Simulation summary

We ran DFT (r2SCAN) on Na₂TiO₂S [#15] and found that its unsigned quadrupole coupling constant (QCC) of O is 0.518 MHz, its frequency of the uppermost O NQR line is 0.140 MHz, its S-site V_zz is 3.05 ×10²¹ V/m², its EFG asymmetry parameter η at the S site is 0.37, its unsigned quadrupole coupling constant (QCC) of S is 5.11 MHz and its frequency of the uppermost S NQR line is 2.61 MHz.
We ran DFT (r2SCAN) on ordered In₀.₂₅Ga₀.₇₅ [#63] and found that its In-site V_zz is 3.92 ×10²¹ V/m², its EFG asymmetry parameter η at the In site is 0.63, its unsigned quadrupole coupling constant (QCC) of In is 73.3 MHz and its frequency of the uppermost In NQR line is 11.8 MHz.
When Zn2AlAsO6 [C2/c] is calculated with r2SCAN shifted to the HSE06 gap, the photon energy at which the direct absorption coefficient reaches 1 μm⁻¹ is 4.43 eV, the theoretical absorption onset energy minus bandgap is 0.12 eV, the photon energy at which the direct absorption coefficient reaches 10 μm⁻¹ is 5.19 eV, the optical absorption coefficient for vertical transitions at a wavelength of 589 nm is 0.00 per μm and the ideal PCE at 0.5 μm absorber thickness (direct transitions only) is 0.0 %.
When Nd4V5Si4O22 [P-1] is calculated with r2SCAN+U, the ⟨V_Bader⟩(Nd) is 16.1 Å^3, the ⟨V_Bader⟩(V) is 7.6 Å^3, the ⟨V_Bader⟩(Si) is 2.7 Å^3 and the ⟨V_Bader⟩(O) is 13.4 Å^3.
We ran DFT (r2SCAN) on SrScZn₄ [#191] and found that its reflectance at a wavelength of 450 nm is 46 %, its reflectance at a wavelength of 550 nm is 46 %, its reflectance at a wavelength of 633 nm is 58 % and its reflectance at a wavelength of 650 nm is 60 %.
We ran DFT (r2SCAN) on Zr₂IrCu [#26] and found that its bare conduction-electron plasma energy E_p is 2.93 eV, its minimum Drude plasma frequency over polarization directions is 2.23 eV, its first (lowest) plasmon energy is 14.46 eV, its solar energy absorption of an opaque layer is 43 %, its visible transmittance T_vis at a film thickness of 10 nm is 23 % and its width of the hyperbolic region is 0.00 eV.
We ran r2SCAN+U on MnCrV₄O₁₂ [#1] and found that its mean atomic volume is 13.4 Å³/atom.
We ran r2SCAN+rVV10 shifted to the HSE06 gap on PbO [#62] and found that its static refractive index n(0) is 2.54, its high-frequency dielectric constant is 6.46, its real part of the complex refractive index at 589 nm is 2.74, its long-wavelength refractive-index anisotropy is 0.141, its birefringence at a wavelength of 589 nm is 0.204 and its photon energy at which the direct absorption coefficient reaches 1 μm⁻¹ is 2.82 eV. In the lab, PbO (massicot, Pbcm) shows a size of the birefringence of 0.2 (at 671 nm, greatest minus least index, Li light). In the lab, PbO (phase not stated) shows a refractive index of 2.61.
We ran r2SCAN+U+rVV10 on FeGaCl₅ [#15] and found that its Ga–Cl nearest-neighbor distance is 2.19 Å and its Fe–Cl nearest-neighbor distance is 2.38 Å.
When Sr₂GeTe₄ [#40] is calculated with r2SCAN+SOC, the spin-splitting energy ΔE (VB) is 0.00 meV, the valence-band spin-splitting coefficient α is 0.15 eV Å and the conduction-electron spin splitting is 0.00 meV.
When AgAu₅Sb₆ [#12] is calculated with DFT (r2SCAN), the formation energy is 0.02 eV/atom.
We ran DFT (r2SCAN) on the 155Gd Mössbauer spectrum of Gd₂Sc₂Ge₂O [#139] and found that its Gd IS (vs. SmPd₃ source) is 0.50 mm/s, its gadolinium nuclear quadrupole coupling e²Qq is 1.05 mm/s, its Gd-site V_zz is 2.39 ×10²¹ V/m² and its EFG asymmetry parameter η at the Gd site is 0.00.